First-principles data

Crystal & Symmetry & System & Theory & Remark & Result & observed \\
\hline
ferroelectric orthorhombic HfO2 & - & Ta incorporated on the Hf sublattice, net spin 0 μB at charge -3 and 1 μB at charge -4 & DFT (r2SCAN) & this method missed its lab check & (-3/-4) defect level above the top of the valence band 4.70 eV; (-3/-4) defect level below the bottom of the conduction band 0.23 eV & - \\
HfSiO4 & I41/amd & Sb on Hf's site, in its lowest form at each charge & hybrid DFT (HSE06) & not checked against measurements & (+1/-1) defect level above the top of the valence band 3.20 eV; ∂(ε(+1/-1) − E_VBM)/∂P 50 meV/GPa; linear pressure coefficient of E_CBM − ε(+1/-1) -26 meV/GPa & - \\
Sb_Mo in free-standing monolayer 2H-MoTe2 & - & - & rev-vdW-DF2 & such values missed their lab check & acceptor ionization energy (0/-1) 0.60 eV; (0/-1) defect level below the bottom of the conduction band 0.50 eV; vacuum-referenced (0/-1) charge transition level -4.48 eV & - \\
zircon (ZrSiO4) & - & H interstitial, in its lowest form at each charge & DD-r2SCAN & not checked against measurements & (+1/-1) defect level above the top of the valence band 5.49 eV; ∂(ε(+1/-1) − E_VBM)/∂P 3 meV/GPa; linear pressure coefficient of E_CBM − ε(+1/-1) 24 meV/GPa & - \\
cubic BN & - & Co incorporated on the B sublattice, in its lowest form at each charge & DD-r2SCAN & the spin is unsure; not checked against measurements & acceptor ionization energy (0/-1) 2.36 eV; ∂(ε(0/-1) − E_VBM)/∂P 9 meV/GPa; linear pressure coefficient of E_CBM − ε(0/-1) -5 meV/GPa & - \\
Si & - & Ir interstitial, net spin 0 μB at charge +1 and 1 μB at charge 0 & DFT (r2SCAN) & the spin is unsure; this method missed its lab check & (+1/0) defect level above the top of the valence band 0.09 eV; donor ionization energy (+1/0) 0.68 eV & Si (Fd-3m): defect level below the conduction band 0.16 eV (for Ir, donor, interstitial, tentative assignment) \\
tetragonal BaTiO3 & P4mm & interstitial Al & DD-RSH-CAM & the perfect host is probably unstable at 0 K; a lower state may be missing; this method missed its lab check & (+3/+2) defect level above the top of the valence band 4.05 eV; (+3/+2) defect level below the bottom of the conduction band 0.30 eV & - \\
zincblende GeSi & F-43m & Ca incorporated on the Si sublattice & hybrid DFT (HSE06) & a charge may not be stable & (-1/-2) defect level above the top of the valence band 0.62 eV; (-1/-2) defect level below the bottom of the conduction band 0.48 eV & - \\
monoclinic ZrO2 & P21/c & B on Zr's site & DD-RSH-CAM & this method missed its lab check & acceptor ionization energy (0/-1) 1.74 eV; (0/-1) defect level below the bottom of the conduction band 4.54 eV & - \\
InP & - & Pt incorporated on the In sublattice & G₀W₀@r2SCAN + r2SCAN+rVV10 relaxation energies & spin-orbit coupling matters here, and is left out; less sure for a partly filled d or f shell; not converged with the cell's size; not checked against measurements & (+1/0) defect level above the top of the valence band 0.45 eV & - \\
argutite (GeO2) & - & Si interstitial & HSE06 + a hydrogenic model with r2SCAN's band mass & a lower state may be missing; the host's gap may be too narrow; this method missed its lab check & (+2/+1) defect level above the top of the valence band 3.72 eV; (+2/+1) defect level below the bottom of the conduction band 0.09 eV; (+1/0) defect level above the top of the valence band 3.78 eV; donor ionization energy (+1/0) 0.02 eV & - \\
alpha-Si3N4 & - & S incorporated on the N sublattice, on the 6c site with 3 Si neighbours at a mean 1.73 Å & r2SCAN with HSE06 band edges & a charge may not be stable; the host's gap may be too narrow; this method missed its lab check & (-1/-2) defect level above the top of the valence band 5.21 eV; (-1/-2) defect level below the bottom of the conduction band 0.92 eV & - \\
ZnSe & - & Si incorporated on the Se sublattice & G₀W₀@r2SCAN + r2SCAN relaxation energies & may be too deep; a charge may not be stable; the host's gap may be too narrow; not converged with the cell's size; not checked against measurements & (+2/+1) defect level above the top of the valence band 0.64 eV & - \\
(Ta_MoV_S) pair in suspended monolayer 2H-MoS2 & - & - & hybrid DFT (HSE06) & such values missed their lab check & (+1/0) defect level above the top of the valence band -0.17 eV; donor ionization energy (+1/0) 2.40 eV; vacuum-referenced (+1/0) charge transition level -6.55 eV; acceptor ionization energy (0/-1) 0.84 eV; (0/-1) defect level below the bottom of the conduction band 1.38 eV; vacuum-referenced (0/-1) charge transition level -5.53 eV & - \\
wurtzite AlN & P63mc & vacancy of N next to interstitial H, in its lowest form at each charge & DFT (r2SCAN) & not checked against measurements & acceptor ionization energy (0/-1) 4.15 eV; ∂(ε(0/-1) − E_VBM)/∂P 6 meV/GPa; linear pressure coefficient of E_CBM − ε(0/-1) 36 meV/GPa & - \\
C on Se's site in free-standing monolayer InSe & - & - & dielectric-dependent range-separated hybrid r2SCAN & such values missed their lab check & (+1/0) defect level above the top of the valence band 0.61 eV; donor ionization energy (+1/0) 2.57 eV; vacuum-referenced (+1/0) charge transition level -6.33 eV; acceptor ionization energy (0/-1) 1.86 eV; (0/-1) defect level below the bottom of the conduction band 1.32 eV; vacuum-referenced (0/-1) charge transition level -5.08 eV & - \\